Compound & Functional & Remark & Result & experiment \\
\hline
F-43m CdTe (110)/Pm-3m BaSnO3 (110) heterojunction, coincidence cell 2 & r2SCAN+rVV10 with HSE06 band edges & - & ΔEv (CdTe relative to BaSnO3) 1.63 eV; ΔEc (CdTe relative to BaSnO3) 0.340 eV & - \\
Rh(111) on BeO(10−10) (wurtzite structure) & r2SCAN+rVV10 with HSE06 band edges & - & Schottky barrier to the conduction band 5.73 eV & - \\
I4/mmm In(110) on Immm V3B4(001) & r2SCAN+rVV10 & - & work of interfacial separation 3.25 J m-2; shortest interatomic distance across the interface 2.67 Å; ΔΦ (In relative to V3B4) 0.0373 eV & - \\
P2_1/c Ag2SiS3 (001) covered by P6_3/mmc TiSe (10-10) & r2SCAN+rVV10 & this method failed a lab check: work of separation & work of interfacial separation 0.673 J m-2 & - \\
InxGa1−xP (x = 0.5)/Ge, strained to GaAs (110) & HSE06 + spin-orbit coupling & - & ΔEv (In0.5Ga0.5P relative to Ge) -1.00 eV; theoretical bandgap of In0.5Ga0.5P 1.95 eV; theoretical bandgap of Ge 0.711 eV & - \\
R-3m TlBiS2 (10-11) covered by P4_2/mnm SnO2 (100) & r2SCAN+rVV10 & - & work of interfacial separation 0.518 J m-2; shortest interatomic distance across the interface 2.57 Å; interface dipole Δ 1.72 eV & - \\
P6_3/mmc BN (0001) covered by P6_3/mmc NiSb (0001), coincidence cell 2 & r2SCAN+rVV10 & - & shortest interatomic distance across the interface 3.57 Å; interface dipole Δ 0.395 eV & - \\
Fd-3m Si (110) covered by R-3 CaSnO3 (01-12) & r2SCAN+rVV10 & - & work of interfacial separation 1.85 J m-2; shortest interatomic distance across the interface 1.62 Å; interface dipole Δ -2.12 eV & - \\
P4/mmm CoPt(001) on R-3m MgAl2Se4(0001), fit 2 & r2SCAN+rVV10 & this method failed a lab check: work of separation & work of interfacial separation 0.679 J m-2 & - \\
P-4m2 InGaP2 (112) [zincblende (110)] covered by F-43m ScAuSn (110) & r2SCAN+rVV10 & - & work of interfacial separation 1.53 J m-2; shortest interatomic distance across the interface 2.51 Å; interface dipole Δ -0.299 eV & - \\
R-3m Bi2Se3 (0001)/P6_3/mmc BN (0001) heterojunction & r2SCAN+rVV10 with HSE06 band edges & - & ΔEv (Bi2Se3 relative to BN) 0.892 eV; ΔEc (Bi2Se3 relative to BN) -4.40 eV & - \\
P6_3/mmc Ti3AlC2 (0001) contact to C2/c Y2MoO6 (010) & r2SCAN+rVV10 with HSE06 band edges & this method failed a lab check: a barrier's change between two metals on one substrate & Schottky barrier to the conduction band 0.334 eV; Schottky barrier to the valence band 3.00 eV & - \\
P63/mmc WSe2(0001) on I4/mmm Ba2HfS4(110) & r2SCAN+rVV10 with HSE06 band edges & - & ΔEv (WSe2 relative to Ba2HfS4) 1.18 eV; ΔEc (WSe2 relative to Ba2HfS4) 0.973 eV & - \\
P4/mmm MnPt(001) on Pa-3 PtP2(100) & r2SCAN+rVV10 & - & shortest interatomic distance across the interface 2.30 Å; interface dipole Δ -1.05 eV & - \\
P2_1/m TiS3 (10-1) covered by P4_2/mnm SnO2 (110) & r2SCAN+rVV10 & - & work of interfacial separation 0.485 J m-2; shortest interatomic distance across the interface 2.33 Å; interface dipole Δ 0.297 eV & - \\
R-3m Sb2Te2Se (0001) covered by Fm-3m Ag (111) & r2SCAN+rVV10 & - & shortest interatomic distance across the interface 2.82 Å; interface dipole Δ 0.411 eV & - \\
Ta in the Cu matrix (T = 600 K) & r2SCAN meta-GGA & - & ΔG_seg at grain boundaries -0.586 eV; GB segregation energy at the energetically preferred site -0.716 eV; solute relaxation volume 7.86 Å3 & - \\
P6_3/mmc Nb2GaC (0001) covered by Fm-3m LaSb (100), coincidence cell 3 & r2SCAN+rVV10 & - & work of interfacial separation 2.35 J m-2; shortest interatomic distance across the interface 2.73 Å; ΔΦ (LaSb relative to Nb2GaC) -0.929 eV & - \\
P-6m2 NbN (10-10) contact to Pm-3m CsPbCl3 (100) & r2SCAN+rVV10 with HSE06 band edges & this method failed a lab check: a barrier's change between two metals on one substrate & Schottky barrier to the valence band -0.145 eV & - \\
ZnSe (110) contacted by Mg & r2SCAN with HSE06 band edges & this method failed a lab check: a barrier's change between two contacts on one III–V crystal; this method failed a lab check: a barrier's change between two nitrides or other such compounds on Si or Ge & Schottky barrier to the conduction band 0.471 eV; Schottky barrier to the valence band 1.82 eV & Mg on ZnSe: Schottky barrier for electrons 0.49 eV (300 K, n-type; average where reported values spread) \\
I-42m NiSi3P4 (101) covered by Cmcm SrSn (001) & r2SCAN+rVV10 & - & shortest interatomic distance across the interface 2.54 Å; interface dipole Δ -2.06 eV & - \\
P2_13 RuGe (110) covered by Im-3m Ta (110) & r2SCAN+rVV10 & this method failed a lab check: work of separation & work of interfacial separation 4.46 J m-2 & - \\
P21/m HfS3(001) on Pn-3m Cu2O(110) & r2SCAN+rVV10 with HSE06 band edges & - & ΔEv (HfS3 relative to Cu2O) -0.0932 eV; ΔEc (HfS3 relative to Cu2O) -0.107 eV & - \\
P2_1/m TiS3 (001)/F-43m AlAs (110) heterojunction & r2SCAN+rVV10 with HSE06 band edges & - & ΔEv (TiS3 relative to AlAs) -0.674 eV; ΔEc (TiS3 relative to AlAs) -1.57 eV & - \\